hybrid DFT (HSE06) run on Si vacancy near the interface of SiO2 on 4H-SiC(11-20), 5.3 Å into the 4H-SiC from interface 2, at a site bonded to 4 C (remark: one site in one model; one charge is only metastable; this method missed its lab check) finished: Franck–Condon level for -3 → -4 above the valence band top of 4H-SiC = 3.74 eV, Franck-Condon relaxation energy in charge state -4 after the vertical transition from -3 = 0.43 eV, Franck–Condon level for -4 → -3 above the valence band top of 4H-SiC = 2.92 eV, Franck-Condon relaxation energy in charge state -3 after the vertical transition from -4 = 0.39 eV, ΔQ = (Σ mi ΔR_i²)^½ between charge states -3 and -4 = 0.9 amu^½ Å